LDA run on rhombohedral ReW3Zr2(02-21) slab (R-3m) finished: surface energy = 3.28 J/m2
r²SCAN run on tetragonal NiSi2Zr(111) slab (P4/nmm) finished: surface energy = 1.73 J/m2
r²SCAN run on tetragonal Cu12Ni5O(001) slab (P-4m2) (remark: perhaps lowered by a distortion) finished: surface energy = 1.12 J/m2
r²SCAN run on tetragonal AlGeNi5(101) slab (P4/mmm) finished: surface energy = 2.09 J/m2
r2SCAN+rVV10 run on trigonal IrSc2Te6(0001) slab (P-3m1) finished: surface energy = 0.18 J/m2
r²SCAN run on orthorhombic NiO8OsSr4(110) slab (Cmmm) finished: surface energy = 0.92 J/m2
r²SCAN run on monoclinic La4O28Rb4ReSbTa6(111) slab (Cm) (remark: may be polar) finished: surface energy = 0.75 J/m2
r²SCAN run on monoclinic O24SiSr23(043) slab (Cm) (remark: may be polar) finished: surface energy = 0.60 J/m2
r2SCAN+U run on trigonal barium nickel tantalate(01-12) slab (P-3m1) finished: surface energy = 1.02 J/m2
r²SCAN run on rhombohedral C27Ta26(10-11) slab (R-3m) finished: surface energy = 2.34 J/m2
r²SCAN run on BePdI4 (Ibam), (110) surface finished: surface energy = 0.02 J/m2
r²SCAN run on hexagonal Hf5Sb4(11-20) slab (P6_3/mcm) finished: surface energy = 0.89 J/m2
r²SCAN run on monoclinic Ga3NaO5(100) slab (C2/m) finished: surface energy = 0.71 J/m2
r²SCAN run on hexagonal Be3Cu(20-21) slab (P6_3/mmc) finished: surface energy = 2.01 J/m2
r²SCAN run on cubic AgCu4La(111) slab (F-43m), another cut finished: surface energy = 1.28 J/m2
r2SCAN+rVV10 run on trigonal AcO(0001) slab (P3m1) finished: surface energy = 0.57 J/m2